Within hybrid DFT (HSE06), substitutional C on the O site (C_{O}) in hafnium dioxide (#29) (charge +3, spin 1/2, on the O site with 4 Hf at a mean 2.18 Å, about C1 symmetry, nucleus: O with 1 C at 1.39 Å and 3 Hf at 2.18 to 2.32 Å, 1.39 Å from the atom with the most spin) (remark: the electron may be partly the host's own) is found to have a principal ¹⁷O hyperfine value (smallest in size) of 1.68 MHz, a principal ¹⁷O hyperfine value (middle in size) of 3.89 MHz, a principal ¹⁷O hyperfine value (largest in size) of -41.0 MHz and a core-polarization part of the isotropic ¹⁷O hyperfine coupling of 10.3 MHz.

The reaction Si-C + HF → Si-F + H-C of one molecule with one Si-C bond in amorphous SiOCN with 11 at.% H (Si40O40N18C10H14 model) (at the bond with the lowest TS energy found) was studied in r2SCAN on r2SCAN+rVV10 geometries (remark: barely checked against measurements; the glass is a bond-switching model; probably about 0.2 eV too low, to judge by coupled cluster on molecules), where its activation barrier (from the molecule's lowest state beside the bond) equals 1.12 eV.

Within transition-state theory on r2SCAN+rVV10 (no better than guessing on published processes), the initial uptake of (cyclopentadienyl)tris(dimethylamido)hafnium after the inhibitor (dimethylamino)trimethylsilane (100 Pa; a layer with a one-molecule gap in each cell wherever it stays) on clean copper (111) versus OH-terminated amorphous SiO2 (4.1 OH/nm²) (precursor pressure at the surface 10 Pa) (remark: this method missed its lab check on sticking probabilities; first steps on ideal surfaces, not a film's selectivity; one patch of a glass that a learned potential made; the slab has a lower form; this approach missed its lab check on selectivity; uptake on Cu(111) may be too high; uptake on SiO2 is rough) is found to have a log10 of the uptake rate on Cu(111) over that on SiO2 (150 °C) of 1.5 and a log10 of the uptake rate on Cu(111) over that on SiO2 (250 °C) of 2.5.

Within r2SCAN+rVV10, the reaction CH3(g) + H* → CH4(g) (abstraction by a radical) at a surface Si atom on H:Si(110) surface (lateral cell size 1.25 nm²) (remark: this method missed its lab check on barriers) is found to have an activation barrier (from the adsorbed state) of 0.07 eV, a transition-state energy (relative to the separated reactants) of -0.04 eV, a reverse barrier (from the adsorbed products) of 1.24 eV and an overall barrier (largest rise from any state to a later one, desorption included) of 0.10 eV.

Within rev-vdW-DF2, the elementary step Si2H6(ad) → SiH3SiH2(ad) + H(ad) on acac-modified Ru(0001) (ligand density 1.9 nm⁻²) (1.59 nm² cell, acac: acetylacetonate) (remark: this method missed its lab check on clean surfaces' barriers; an adsorbate has partly split; an adsorbed state may be short-lived) is found to have a reverse activation barrier from the separately adsorbed products of 0.12 eV.

the reaction of TiCl4 with Si2H6 to form Ti(SiH3)Cl3 and SiH3Cl in the gas phase was studied in transition-state theory with Eckart tunneling on ωB97M-V//ωB97X-D3(BJ) (remark: not checked against measurements), where its log10 of the reaction probability per collision (100 °C, high-pressure limit) equals -28.5, its log10 of the reaction probability per collision (200 °C, high-pressure limit) equals -23.5, its log10 of the reaction probability per collision (300 °C, high-pressure limit) equals -20.2 and its log10 of the reaction probability per collision (400 °C, high-pressure limit) equals -17.8.

the reaction Mo(PhEt)2* → Mo(cyclo[C(CHCH3)CHCHCHCHCH])(PhEt)* + H* on Mo(110) precovered with 4.6 CN per nm² (1.75 nm² cell, PhEt: ethylbenzene) was studied in optB88-vdW//rev-vdW-DF2 (remark: this method puts whole depositions too far uphill), where its reaction energy (each species adsorbed separately) equals -0.36 eV.

A Hf atom (bonded to 7 O at 2.00 to 2.30 Å; bonded to the added O; 2.7 Å into the monoclinic HfO2(010) from the electrode's outer plane) at interstitial O (1.5 Å into the monoclinic HfO2(010) from the electrode's outer plane) in a stack of metal-insulator-metal stack (monoclinic HfO2(010), W(110) electrodes, O excess of 5.6 atoms/nm²) was studied in LAK ΔSCF on r2SCAN geometries (remark: atoms' shifts narrowly missed their lab check; one small model of the interface; a final state screened by an electron from the metal, up to 1 eV under the poorly screened one; the oxide's binding energies are probably too high), where its difference of the Hf 4f binding energy from that of gaseous HfF4 (the solid's counted from the Fermi level, and the gas's from the vacuum level) equals -8.97 eV.